amorphous InGaZnO<sub>4</sub>, O atom (bonded to 3 In; 2.75 Å from the defect) at an O vacancy holding one H (charge +1; as H on metal; the missing O was bonded to 1 In and 3 Ga; nearest metals Ga at 2.0 Å, Ga at 2.3 Å, Ga at 2.4 Å, In at 2.5 Å and Ga at 3.7 Å) by DFT (r2SCAN) (remark: not checked against measurements; a learned potential made the glass; without the cell's charged background, about 0.2 eV higher per unit of positive charge; with the core hole its sign may differ) -> initial-state O 1s binding-energy shift (relative to its element's mean in the defect-free film) -0.51 eV, initial-state O 1s binding-energy shift (relative to the same atom without the defect) 0.05 eV